{"formula": "(001)-oriented BiCa2F surface", "sg": "#129", "case": "film 8.8 angstroms in thickness", "xc": "HSEsol+SOC", "IP [eV]": 2.90}
{"formula": "(001)-oriented PbTe2 surface", "sg": "#58", "case": "film 9.5 angstroms in thickness", "xc": "HISS+SOC", "IP [eV]": 4.70}
{"formula": "(110)-oriented zircon-type VYbO4 surface", "case": "film 4.9 angstroms in thickness", "xc": "HISS", "IP [eV]": 9.44}
{"formula": "PbZrF6", "sg": "Cmme", "case": "(110) surface, 9.3 Å film", "xc": "HSE", "IP [eV]": 9.57}
{"formula": "(001)-oriented ZnSnO2 surface", "sg": "#2", "case": "film 4.4 angstroms in thickness", "xc": "GGA-PBEsol", "IP [eV]": 5.37}
{"formula": "(010)-oriented HoNa3Cl6 surface", "sg": "#14", "case": "film 7.2 angstroms in thickness", "xc": "PBEsol+SOC", "IP [eV]": 6.39}
{"formula": "(110)-oriented Zn3S2Se surface", "sg": "#36", "case": "film 7.6 angstroms in thickness", "xc": "HSE12s", "IP [eV]": 6.87}
{"formula": "InGa5Te3Se3", "case": "neutral Se-on-Te antisite (site 1 of 3) in a sheet, 36-atom cell", "xc": "r²SCAN", "IP [eV]": 5.56}